{"compound": "Ti3NbPdPt", "space_group": "I4/mmm", "method": "optB88-vdW", "remark": "doubtful: it includes the strain energy of another functional's geometry", "mixing energy relative to Ti3NbPd2 and Ti3NbPt2 in the P4/mmm structure [meV/atom]": -15.24}
{"compound": "Ti6Nb2Pd3Pt", "space_group": "I4mm", "method": "r2SCAN", "remark": "doubtful: the cell and its end members may not have kept one structure", "mixing energy relative to Ti3NbPd2 and Ti3NbPt2 in the P4/mmm structure [meV/atom]": -8.864}